PBE run on ZrO2, (100) film, about 9 Å thick, with Sn for the outermost Zr finished: IP = 5.62 eV
PBEsol run on hexagonal CdTe(11-20) surface (space group #186), d_slab = 9.2 Å finished: IP = 5.41 eV; vs measured: CdTe (F-43m): ionisation energy 5.9 eV (photoemission threshold)
PBE+D3(BJ) run on WSSe (space group #160), isolated sheet, N = 4 layers (remark: doubtful) finished: IP = 5.60 eV
HSE06 run on GaAl2Sb3 (space group Imm2), (010) surface, 19.6 Å film finished: IP = 5.11 eV
PBE run on GaAlO3(11-20) surface (space group #148), d_slab = 9.9 Å finished: IP = 7.05 eV
PBE+D3(BJ) run on rock-salt CaO (space group Fm-3m), (110) surface, 6.8 Å film finished: IP = 3.70 eV
RPBE run on MgCdSe2 (space group P63mc), (10-10) surface, 3.7 Å film finished: IP = 5.74 eV
revPBE run on SiGe(100) surface (space group #51), 4.0 Å slab, dangling bonds saturated with H finished: IP = 4.98 eV